Computed values

rVV10 predicts that Sn7C (Cm) (remark: doubtful: it includes the strain energy of another functional's geometry) has a formation energy of 0.4 eV atom⁻¹.

r2SCAN gives BiCuAg (I4mm) an incompressibility of 76 GPa.

SOGGA gives monoclinic NbAlO4 ((001) plane strained biaxially by +2%) a mean atomic volume of 12 Å3/atom.

r2SCAN+rVV10 predicts that Cd2CuInSe4 (Cm) has a mean atomic volume of 26 Å3/atom.